| Compound | Space group | Functional | Remark | Mean electron effective mass [electron masses] |
|---|---|---|---|---|
| CdGaAlTe4 | C2 | PBEsol | doubtful | 0.50 |